{"formula": "subsurface N interstitial in NiSi(111) (Ni/Si termination)", "case": "axes b < a < c, the most weakly bound atom of an adsorbed layer of 10.4 N atoms/nm² (8 per cell), with the others left on the surface, most stable site up to 2.15 Å deep", "xc": "rev-vdW-DF2", "remark": "a whole plane shifted sideways, so it may depend on the slab's size; metastable, as a structure with a displaced host atom lies lower", "N height above the topmost atoms of the clean surface [angstrom]": -1.25, "shortest N–Si distance [angstrom]": 1.78, "shortest N–Ni distance [angstrom]": 1.92, "distance between N and its nearest N neighbour in the adsorbed layer [angstrom]": 2.63, "AIM atomic charge q_N [e]": -1.77}
{"formula": "subsurface interstitial N under the ferromagnetic Co(0001) surface", "case": "2.1 N atoms/nm², most stable site up to 2.15 Å deep", "xc": "rev-vdW-DF2", "N height above the topmost atoms of the clean surface [angstrom]": -0.77, "shortest N–Co distance [angstrom]": 1.81, "AIM atomic charge q_N [e]": -1.07, "change in the slab's magnetic moment [μB]": -2.0}
{"formula": "one nitrogen atom replacing titanium at a lattice site 1.3 Å below the terminating aluminum layer of the gamma-phase TiAl (110) surface", "case": "indexed on the four-atom unit cell, N moves off-site on relaxation", "xc": "rev-vdW-DF2", "N height above the topmost atoms of the clean surface [angstrom]": -2.60, "off-centre displacement of the nitrogen atom [angstrom]": 1.88, "shortest N–Ti distance [angstrom]": 1.96, "shortest N–Al distance [angstrom]": 2.02, "AIM atomic charge q_N [e]": -2.04, "maximum relaxation distance of any host atom [angstrom]": 0.60}
{"formula": "(111) face of platinum with one nitrogen atom incorporated substitutionally in its first atomic layer", "case": "structural relaxation displaces nitrogen from the site", "xc": "rev-vdW-DF2", "remark": "metastable, as a structure with a displaced host atom lies lower", "N height above the topmost atoms of the clean surface [angstrom]": 1.11, "off-centre displacement of the nitrogen atom [angstrom]": 2.22, "shortest N–Pt distance [angstrom]": 1.84, "AIM atomic charge q_N [e]": -0.47, "maximum relaxation distance of any host atom [angstrom]": 0.19}
{"formula": "interstitial nitrogen just below the rhodium (111) surface", "case": "least strongly bound atom of the N adlayer (5.3 nm⁻², 3 per cell), lowest-energy site at a depth of up to 2.15 Å, other adatoms remaining on the surface", "xc": "rev-vdW-DF2", "N height above the topmost atoms of the clean surface [angstrom]": -1.14, "shortest N–Rh distance [angstrom]": 1.83, "distance between N and its nearest N neighbour in the adsorbed layer [angstrom]": 3.88, "AIM atomic charge q_N [e]": -0.69}
{"formula": "N in place of one Al atom 2.3 Å below the Al-terminated θ-CuAl2(001) surface", "case": "N relaxes off the site", "xc": "rev-vdW-DF2", "remark": "metastable, as a structure with a displaced host atom lies lower", "N height above the topmost atoms of the clean surface [angstrom]": -3.74, "off-centre displacement of the nitrogen atom [angstrom]": 1.75, "shortest N–Al distance [angstrom]": 1.88, "AIM atomic charge q_N [e]": -2.35, "maximum relaxation distance of any host atom [angstrom]": 0.82}
{"formula": "interstitial nitrogen just below the copper (111) surface", "case": "N in its lowest-energy position at depths up to 2.15 Å, 2.0 atoms nm⁻²", "xc": "rev-vdW-DF2", "N height above the topmost atoms of the clean surface [angstrom]": -0.76, "shortest N–Cu distance [angstrom]": 1.88, "AIM atomic charge q_N [e]": -1.10}
{"formula": "the transition state for diffusion of N into the Si-terminated NiSi2(111) surface", "case": "2.0 N atoms/nm², between its most stable site up to 2.58 Å deep and that 2.58 to 5.16 Å deep", "xc": "rev-vdW-DF2", "N height above the topmost atoms of the clean surface [angstrom]": -1.99, "shortest N–Si distance [angstrom]": 1.73, "shortest N–Ni distance [angstrom]": 2.10, "AIM atomic charge q_N [e]": -2.02}
{"formula": "Ru(10-10) slab with a single N-for-Ru substitution at 3.0 Å depth", "case": "structural relaxation displaces nitrogen from the site", "xc": "rev-vdW-DF2", "N height above the topmost atoms of the clean surface [angstrom]": -3.73, "off-centre displacement of the nitrogen atom [angstrom]": 1.77, "shortest N–Ru distance [angstrom]": 1.97, "AIM atomic charge q_N [e]": -0.95, "maximum relaxation distance of any host atom [angstrom]": 0.13}
{"formula": "N in place of one Sc atom 0.2 Å below the Al/Sc-terminated Al3Sc(111) surface", "case": "N relaxes off the site", "xc": "rev-vdW-DF2", "remark": "run without spin, though it may be magnetic; metastable, as a structure with a displaced host atom lies lower", "N height above the topmost atoms of the clean surface [angstrom]": -1.27, "off-centre displacement of the nitrogen atom [angstrom]": 1.97, "shortest N–Al distance [angstrom]": 1.98, "shortest N–Sc distance [angstrom]": 2.21, "AIM atomic charge q_N [e]": -2.50, "maximum relaxation distance of any host atom [angstrom]": 0.17}
{"formula": "atomic nitrogen adsorbed on the aluminum-terminated (100) surface of RuAl", "case": "N areal density 1.4 nm⁻², minimum-energy site", "xc": "rev-vdW-DF2", "N height above the topmost atoms of the clean surface [angstrom]": 0.77, "shortest N–Al distance [angstrom]": 2.05, "shortest N–Ru distance [angstrom]": 2.34, "AIM atomic charge q_N [e]": -2.13}
{"formula": "one nitrogen atom incorporated on the titanium sublattice of Al3Ti at 1.3 Å below the aluminum-terminated (110) face", "case": "structural relaxation displaces nitrogen from the site", "xc": "rev-vdW-DF2", "remark": "metastable, as a structure with a displaced host atom lies lower", "N height above the topmost atoms of the clean surface [angstrom]": -2.56, "off-centre displacement of the nitrogen atom [angstrom]": 1.89, "shortest N–Al distance [angstrom]": 1.94, "shortest N–Ti distance [angstrom]": 2.00, "AIM atomic charge q_N [e]": -2.30, "maximum relaxation distance of any host atom [angstrom]": 0.30}
{"formula": "N in place of one Si atom 1.9 Å below the Si-terminated PtSi(011) surface", "case": "axes b < a < c, N relaxes off the site", "xc": "rev-vdW-DF2", "remark": "metastable, as a structure with a displaced host atom lies lower", "N height above the topmost atoms of the clean surface [angstrom]": 0.05, "off-centre displacement of the nitrogen atom [angstrom]": 2.15, "shortest N–Si distance [angstrom]": 1.72, "shortest N–Pt distance [angstrom]": 2.06, "AIM atomic charge q_N [e]": -1.26, "maximum relaxation distance of any host atom [angstrom]": 0.72}
{"formula": "N in place of one Ir atom 4.4 Å below the Al/Ir-terminated IrAl(110) surface", "case": "N relaxes off the site", "xc": "rev-vdW-DF2", "N height above the topmost atoms of the clean surface [angstrom]": -3.51, "off-centre displacement of the nitrogen atom [angstrom]": 1.25, "shortest N–Al distance [angstrom]": 1.97, "shortest N–Ir distance [angstrom]": 2.09, "AIM atomic charge q_N [e]": -1.99, "maximum relaxation distance of any host atom [angstrom]": 0.37}
{"formula": "Ir(111) slab with a single N-for-Ir substitution at 2.2 Å depth", "case": "structural relaxation displaces nitrogen from the site", "xc": "rev-vdW-DF2", "N height above the topmost atoms of the clean surface [angstrom]": -1.03, "off-centre displacement of the nitrogen atom [angstrom]": 1.15, "shortest N–Ir distance [angstrom]": 1.96, "AIM atomic charge q_N [e]": -0.66, "maximum relaxation distance of any host atom [angstrom]": 0.08}
{"formula": "surface-bound atomic nitrogen on tungsten (110)", "case": "N areal density 1.8 nm⁻², minimum-energy site", "xc": "rev-vdW-DF2", "N height above the topmost atoms of the clean surface [angstrom]": 1.16, "shortest N–W distance [angstrom]": 1.99, "AIM atomic charge q_N [e]": -1.25}
{"formula": "atomic nitrogen adsorbed on the silicon-terminated (021) surface of ZrSi2", "case": "axes c < a < b, 1.6 N atoms/nm², most stable site", "xc": "rev-vdW-DF2", "N height above the topmost atoms of the clean surface [angstrom]": 0.23, "shortest N–Si distance [angstrom]": 1.78, "AIM atomic charge q_N [e]": -2.02}
{"formula": "subsurface N interstitial at the Si-terminated (112) surface of tetragonal MoSi2", "case": "N coverage 4.8 atoms/nm² (4 per cell), most weakly bound atom at its most stable site 2.15–4.3 Å below the surface, the rest staying adsorbed", "xc": "rev-vdW-DF2", "N height above the topmost atoms of the clean surface [angstrom]": -3.42, "shortest N–Si distance [angstrom]": 1.77, "shortest N–Mo distance [angstrom]": 1.98, "distance between N and its nearest N neighbour in the adsorbed layer [angstrom]": 4.72, "AIM atomic charge q_N [e]": -1.96}
{"formula": "Mo(110) with N at the transition state for inward diffusion", "case": "N coverage 1.8 atoms/nm², between the most stable subsurface sites at depths of up to 2.15 Å and 2.15–4.3 Å", "xc": "rev-vdW-DF2", "N height above the topmost atoms of the clean surface [angstrom]": -2.63, "shortest N–Mo distance [angstrom]": 1.95, "AIM atomic charge q_N [e]": -1.34}
{"formula": "Ti(0001) slab with a single N-for-Ti substitution at 4.5 Å depth", "case": "structural relaxation displaces nitrogen from the site", "xc": "rev-vdW-DF2", "remark": "magnetic, but relaxed without spin", "N height above the topmost atoms of the clean surface [angstrom]": -3.36, "off-centre displacement of the nitrogen atom [angstrom]": 2.09, "shortest N–Ti distance [angstrom]": 2.02, "AIM atomic charge q_N [e]": -1.69, "maximum relaxation distance of any host atom [angstrom]": 0.14}
{"formula": "interstitial nitrogen just below the aluminum (111) surface", "case": "N: 2.0 at./nm², strongest-binding site 2.15–4.3 Å deep", "xc": "rev-vdW-DF2", "N height above the topmost atoms of the clean surface [angstrom]": -2.94, "shortest N–Al distance [angstrom]": 1.88, "AIM atomic charge q_N [e]": -2.40}